DFT results

[r²SCAN+rVV10] Zn_6/(2×1)-O/W(110) (θ_O = 0.5 ML, O at 3-fold hollow sites), lowest-energy 3D or upright configuration: shortest Zn-Zn distance within the cluster = 2.40 Å, shortest distance to a surface O atom = 2.11 Å, net Bader charge on the cluster = 0.94 e, net Hirshfeld spin moment on the cluster = 0.0 μB, adhesion energy against the free cluster frozen in this shape (positive if bound) = 7.22 eV